Computed values

- rock-salt LaP [Fm-3m]: PET-OMAD-S (machine-learned potential) bulk modulus B0 68 GPa; vs observed: bulk modulus = 67 GPa
- LaAuInGe2 [I-4m2, tetragonal]: GGA-PBEsol bulk modulus B0 84 GPa
- Mn4Zn3GaPb4 [Amm2]: GGA-PBEsol (remark: not the ground state) bulk modulus B0 71 GPa
- ZrMo2AlN4 [P3m1, trigonal]: PET-OMAD-S (machine-learned potential) bulk modulus B0 206 GPa
- SrSb2SnO6 [R3]: GGA-PBEsol bulk modulus B0 28 GPa
- Nb2MoAl [Ama2, orthorhombic]: PET-MAD-S 1.6 (machine-learned potential) (remark: doubtful: the cell is unstable against strain in DFT) bulk modulus B0 159 GPa
- HgZn2Se3 [Imm2, orthorhombic]: PET-OMAD-S+D3(BJ) (machine-learned potential) bulk modulus B0 63 GPa
- Sr2PdPtGe6 [Amm2, orthorhombic]: GGA-PBEsol bulk modulus B0 86 GPa